stannite Cu2ZnSiTe4 in I-42m, Nb substituting for Si, 1 in 4; vdW-DF-C09 (remark: doubtful: it includes the strain energy of another functional's geometry); substitution energy E_sub: 0.8 eV
Ga3In2PAs4 in Cm, cadmium dopant on an indium site (Cd(In)) (next to 3 As and 1 P), site fraction 1/6; AM05 (remark: doubtful: it includes the strain energy of another functional's geometry); substitution energy E_sub: 0.7 eV
NiAs-type titanium monoselenide, tin dopant on a titanium site (Sn(Ti)), site fraction 1/18; DFT-PBEsol; substitution energy E_sub: 4.0 eV
CsKCl2F2 in I4mm, Rb substituting for Cs, 1 in 5; DFT (r2SCAN); substitution energy E_sub: -0.1 eV
Cu3Au2Pt2 in P-1, indium dopant on a gold site (In(Au)), site fraction 1/8; DFT-PBEsol; substitution energy E_sub: -0.5 eV
Sb4Te3 in R-3m, Y substituting for Sb (6-fold site), 1 in 16; TM; substitution energy E_sub: -3.1 eV
germanium disulfide in I-42d, rhodium dopant on a germanium site (Rh(Ge)), site fraction 1/10; PET-OMat-S (machine-learned potential); substitution energy E_sub: 1.8 eV
CrMn4Se8 in R-3m, cobalt dopant on a manganese site (Co(Mn)) (site 1 of 2), site fraction 1/8; DFT-PBEsol; substitution energy E_sub: 0.8 eV
Zn7MgS7Te in P1, bismuth dopant on a zinc site (Bi(Zn)) (site 3 of 7), site fraction 1/14; hybrid DFT (HSE06) (remark: doubtful: it includes the strain energy of another functional's geometry); substitution energy E_sub: 3.4 eV
rock-salt aluminum nitride, boron dopant on an aluminum site (B(Al)), site fraction 1/16; DFT-PBEsol; substitution energy E_sub: 3.3 eV
Ag2Au in Fddd, palladium dopant on a gold site (Pd(Au)), site fraction 1/8; PET-MAD-S 1.6 (machine-learned potential); substitution energy E_sub: -0.1 eV
W7Ti in Im-3m, magnesium dopant on a titanium site (Mg(Ti)), site fraction 1/4; hybrid DFT (HSE06); substitution energy E_sub: 3.0 eV
chalcopyrite silver indium telluride, phosphorus dopant on an indium site (P(In)), site fraction 1/8; SevenNet-0 (machine-learned potential); substitution energy E_sub: 1.6 eV
AlMn4Hf in F-43m, iron dopant on a manganese site (Fe(Mn)), site fraction 1/16; DFT-PBEsol (remark: doubtful: the cells may be in different spin or electronic states, so their differences needn't come from the stated change); substitution energy E_sub: -0.1 eV
hafnium diantimonide in I4/mcm, titanium dopant on a hafnium site (Ti(Hf)), site fraction 1/8; r²SCAN+SOC (remark: doubtful: it includes the strain energy of another functional's geometry); substitution energy E_sub: 0.2 eV
Sn3GaLa4 in Pmm2, lead dopant on a tin site (Pb(Sn)) (site 2 of 3), site fraction 1/12; hybrid DFT (HSE06); substitution energy E_sub: 0.3 eV
GaSiTe4 in I-4, zinc dopant on a gallium site (Zn(Ga)), site fraction 1/8; DFT-PBEsol; substitution energy E_sub: 0.3 eV
indium disilicate in C2/m, manganese dopant on an indium site (Mn(In)), site fraction 1/6; DFT-PBEsol; substitution energy E_sub: 0.7 eV
Zn7AuPt2 in P3m1, nickel dopant on a platinum site (Ni(Pt)) (8-fold site), site fraction 1/6; PET-OMat-S (machine-learned potential); substitution energy E_sub: 1.3 eV
LaIr4Se8 in R-3m, P substituting for Se (site 1 of 2), 1 in 16; optB88-vdW (remark: doubtful: it includes the strain energy of another functional's geometry); substitution energy E_sub: 0.0 eV
AlNb2TaB8 in P6/mmm, vanadium dopant on a tantalum site, site fraction 1/4; DFT (LDA) (remark: doubtful: it includes the strain energy of another functional's geometry); substitution energy E_sub: -0.1 eV
α′-FeCo, cadmium dopant on an iron site (Cd(Fe)), site fraction 1/16; MS-PBEl (remark: doubtful: it includes the strain energy of another functional's geometry); substitution energy E_sub: 1.3 eV
GaZnAg in I4mm, cadmium dopant on a zinc site (Cd(Zn)), site fraction 1/9; r²SCAN+SOC; substitution energy E_sub: 0.2 eV
Sc4Sb3Se in Cmmm, tin dopant on an antimony site (Sn(Sb)) (site 1 of 2), site fraction 1/12; DFT (r2SCAN); substitution energy E_sub: 0.9 eV
ordered Sr0.75Ca0.25Al2 in Cm, lanthanum dopant on a strontium site (La(Sr)) (next to 12 Al, 1 Ca and 3 Sr), site fraction 1/9; PET-OMat-S (machine-learned potential); substitution energy E_sub: -0.8 eV
Cu3CaS3 in R-3, scandium dopant on a calcium site (Sc(Ca)), site fraction 1/8; DFT-PBEsol; substitution energy E_sub: -0.4 eV
ordered Ga0.25Al0.75N in P-4m2, mercury dopant on an aluminum site (Hg(Al)) (site 2 of 2), site fraction 1/24; r²SCAN+D3(BJ) (remark: doubtful: it includes the strain energy of another functional's geometry); substitution energy E_sub: 7.6 eV
CsCl-type InPd, gold dopant on a palladium site (Au(Pd)), site fraction 1/16; DFT-PBEsol; substitution energy E_sub: 0.9 eV
Co3V in Pm-3m, aluminum dopant on a vanadium site (Al(V)), site fraction 1/8; MS-PBEl (remark: doubtful: it includes the strain energy of another functional's geometry); substitution energy E_sub: -0.3 eV
Ti2Pt2SSe7 in P3m1, Te substituting for Se (site 6 of 7), 1 in 21; DFT (LDA) (remark: doubtful: it includes the strain energy of another functional's geometry); substitution energy E_sub: 0.6 eV
In2AuNi2 in P3m1, platinum dopant on a gold site (Pt(Au)) (6-fold site), site fraction 1/6; DFT-PBEsol; substitution energy E_sub: -0.1 eV
Ga2Au3Pd3 in P-62m, nickel dopant on a palladium site (Ni(Pd)), site fraction 1/9; PET-OMat-S (machine-learned potential); substitution energy E_sub: 0.7 eV